Simulation summary

Calculations on Be1 Ga2 Te4 in I-4 with r²SCANh yield a net spin moment of 0.00 Bohr magnetons per atom.

With r²SCAN+rVV10, we obtain for As1 Sb2 Te1 in P-3m1 a net spin moment of 0.00 Bohr magnetons per atom.

With r²SCAN+rVV10, we obtain for Cl7 Nb3 in Cmce a net spin moment of 0.00 Bohr magnetons per atom.

Calculations on As1 Ho1 O4 in I41/amd with r²SCAN (remark: 4f moments left out) yield a net spin moment of 0.00 Bohr magnetons per atom.

Calculations on Ca3 Cu4 Zn4 in Immm with r²SCAN yield a net spin moment of 0.00 Bohr magnetons per atom.

With r²SCAN+rVV10, we obtain for Pb1 S6 Ta3 in P63/mcm a net spin moment of 0.00 Bohr magnetons per atom.

With r²SCAN, we obtain for TaPt2 in Cmcm a net spin moment of 0.00 Bohr magnetons per atom.

Calculations on C40 TaSi2 in P6422 with r²SCAN yield a net spin moment of 0.00 Bohr magnetons per atom.